DFT results

At the r²SCAN+rVV10 level, the reaction Si-H + HF → Si-F + H2 of one molecule with one Si-H bond in a-SiCN:H (39 at.% H, Si36N22C28H54) (one representative scissile bond of 1.47 Å, first coordination shells: 1 H and 3 N around the attacked Si, 1 Si around the leaving H) (remark: the glass is a bond-switching model) shows a ZPE correction to the energy of the reactant complex (relative to the isolated molecule and pristine glass) of 0.07 eV, a ΔE_ZPE at the TS (vs. free gas + empty glass) of -0.02 eV and a change in zero-point energy on reaction, from the free gas and the empty glass to the reacted glass and the free by-product of -0.15 eV.
At the r²SCAN+rVV10 level, the reaction Si-N + H2O → Si-OH + H-N of one molecule with one Si-N bond in amorphous SiOCN network in which 11% of the atoms are hydrogen (simulation cell Si40O40N18C10H14) (attack at Si bearing 2 O and 2 N, one 1.76 Å bond chosen as representative, leaving N attached to 3 Si with its other bonds 119° and 124° from it) (remark: the glass is a bond-switching model; includes a lasting rearrangement of the glass) shows a ZPE correction to the energy of the reactant complex (relative to the isolated molecule and pristine glass) of 0.06 eV, a ΔE_ZPE at the TS (vs. free gas + empty glass) of 0.00 eV and a ZPE-corrected minus uncorrected reaction energy (both measured from the free gas and the empty glass) of 0.14 eV.